Sc4CuAl (space group Cm) | r2SCAN meta-GGA | average Bader charge of Sc: 0.97 e | average Bader charge of Cu: -2.25 e | average Bader charge of Al: -1.65 e
Y2Pd3AgGa4 (space group P-4m2) | r2SCAN meta-GGA | average Bader charge of Y: 1.78 e | average Bader charge of Pd: -1.13 e | average Bader charge of Ag: -0.46 e | average Bader charge of Ga: 0.07 e
NbCo3B2 (space group P6/mmm) | r2SCAN meta-GGA | average Bader charge of Nb: 1.39 e | average Bader charge of Co: -0.21 e | average Bader charge of B: -0.38 e
Ba5Sb4 (space group Cmce) | r2SCAN+rVV10 | average Bader charge of Ba: 1.27 e | average Bader charge of Sb: -1.58 e
YAg2F6 (space group C2/m) | r2SCAN meta-GGA | average Bader charge of Ag: 1.06 e | average Bader charge of Y: 2.42 e | average Bader charge of F: -0.76 e
TaNb6Rh (space group Amm2) | r2SCAN meta-GGA | average Bader charge of Ta: 0.21 e | average Bader charge of Nb: 0.19 e | average Bader charge of Rh: -1.38 e
CoGa2Cl8 (space group C2/c) | r2SCAN+U+rVV10 | average Bader charge of Co: 1.28 e | average Bader charge of Ga: 1.65 e | average Bader charge of Cl: -0.57 e
Mg4NiAu3 (space group P4/mmm) | r2SCAN meta-GGA | average Bader charge of Mg: 1.60 e | average Bader charge of Ni: -1.52 e | average Bader charge of Au: -1.63 e
Cd4Be3Si3O12Te (space group P-43n) | r2SCAN meta-GGA | average Bader charge of Cd: 1.18 e | average Bader charge of Be: 1.77 e | average Bader charge of Si: 3.32 e | average Bader charge of O: -1.62 e | average Bader charge of Te: -0.59 e
Ta4Nb4Pt (space group I4/mmm) | r2SCAN meta-GGA | average Bader charge of Ta: 0.26 e | average Bader charge of Nb: 0.18 e | average Bader charge of Pt: -1.78 e
Mg2Rh3Ga2 (space group C2/m) | r2SCAN meta-GGA | average Bader charge of Mg: 1.59 e | average Bader charge of Rh: -1.28 e | average Bader charge of Ga: 0.33 e
Sc5Au4Sn (space group P4/mmm) | r2SCAN meta-GGA | average Bader charge of Sc: 1.59 e | average Bader charge of Au: -1.67 e | average Bader charge of Sn: -1.29 e
CoNpF6 (space group R-3m) | r2SCAN+U | average Bader charge of Co: 1.61 e | average Bader charge of Np: 2.84 e | average Bader charge of F: -0.74 e
TaNb2AlB8 (space group P6/mmm) | r2SCAN meta-GGA | average Bader charge of Ta: 1.54 e | average Bader charge of Nb: 1.36 e | average Bader charge of Al: 2.34 e | average Bader charge of B: -0.82 e
potassium ammonozincate (K2Zn(NH2)4) (space group P21/c) | r2SCAN meta-GGA | average Bader charge of K: 0.84 e | average Bader charge of Zn: 1.11 e | average Bader charge of N: -1.31 e | average Bader charge of H: 0.30 e
L12 LaPb3 | r2SCAN meta-GGA | average Bader charge of La: 1.36 e | average Bader charge of Pb: -0.45 e
BaAu2GaGe (space group I-4m2) | r2SCAN meta-GGA | average Bader charge of Ba: 1.34 e | average Bader charge of Au: -0.93 e | average Bader charge of Ga: 0.38 e | average Bader charge of Ge: 0.14 e
VCoB3 (space group Cmcm) | r2SCAN meta-GGA | average Bader charge of V: 1.33 e | average Bader charge of Co: 0.23 e | average Bader charge of B: -0.52 e
ScRhSi3 (space group Cmmm) | r2SCAN meta-GGA | average Bader charge of Sc: 1.62 e | average Bader charge of Rh: -2.00 e | average Bader charge of Si: 0.12 e
Sr4CaMn2O6S2 (space group P-4m2) | r2SCAN meta-GGA | average Bader charge of Sr: 1.57 e | average Bader charge of Ca: 1.47 e | average Bader charge of Mn: 1.70 e | average Bader charge of O: -1.36 e | average Bader charge of S: -1.50 e
gamma-NaAsSe2 (space group Pc) | r2SCAN+rVV10 | average Bader charge of Na: 0.85 e | average Bader charge of As: 0.56 e | average Bader charge of Se: -0.70 e
CsRbHg2Cl6 (space group C2/c) | r2SCAN+rVV10 | average Bader charge of Cs: 0.89 e | average Bader charge of Rb: 0.88 e | average Bader charge of Hg: 0.89 e | average Bader charge of Cl: -0.59 e
Rb4BiPu3Se8 (space group R-3m) | r2SCAN+rVV10 | average Bader charge of Rb: 0.79 e | average Bader charge of Bi: 1.20 e | average Bader charge of Pu: 1.74 e | average Bader charge of Se: -1.20 e
Pd5AuSi (space group P4/mmm) | r2SCAN meta-GGA | average Bader charge of Pd: -0.19 e | average Bader charge of Au: -0.19 e | average Bader charge of Si: 1.13 e
LaScPd4 (space group Cmcm) | r2SCAN meta-GGA | average Bader charge of La: 1.34 e | average Bader charge of Sc: 1.65 e | average Bader charge of Pd: -0.75 e
Sr2Au6In (space group P-3m1) | r2SCAN meta-GGA | average Bader charge of Sr: 1.46 e | average Bader charge of Au: -0.59 e | average Bader charge of In: 0.59 e
Zr3FeZn2 (space group P4/mmm) | r2SCAN meta-GGA | average Bader charge of Zr: 1.18 e | average Bader charge of Fe: -1.33 e | average Bader charge of Zn: -1.10 e
Cs2Al2As2O7 (space group Imm2) | r2SCAN meta-GGA | average Bader charge of Cs: 0.88 e | average Bader charge of Al: 2.57 e | average Bader charge of As: 1.75 e | average Bader charge of O: -1.48 e
MgPtSc2O6 (space group R-3) | r2SCAN meta-GGA | average Bader charge of Mg: 1.76 e | average Bader charge of Pt: 1.62 e | average Bader charge of Sc: 2.08 e | average Bader charge of O: -1.26 e
Sc12Ni5Sb (space group Immm) | r2SCAN meta-GGA | average Bader charge of Sc: 1.13 e | average Bader charge of Ni: -2.26 e | average Bader charge of Sb: -2.22 e
CsBS3O11 (space group P21/c) | r2SCAN meta-GGA | average Bader charge of Cs: 0.95 e | average Bader charge of B: 2.46 e | average Bader charge of S: 3.99 e | average Bader charge of O: -1.40 e
Y2Pd4InGa3 (space group P-4m2) | r2SCAN meta-GGA | average Bader charge of Y: 1.80 e | average Bader charge of Pd: -1.01 e | average Bader charge of In: 0.24 e | average Bader charge of Ga: 0.06 e